DFT results

According to r2SCAN+U, Fe1 Mo1 O6 Pa1 (P-31c, trigonal) has an absolute value of the spin moment μ_S at the Fe site (SOC included) of 4.01 μB, an absolute value of the spin moment μ_S at the Mo site (SOC included) of 1.00 μB and a total spin magnetic moment with spin-orbit coupling of 3.00 μB per formula unit.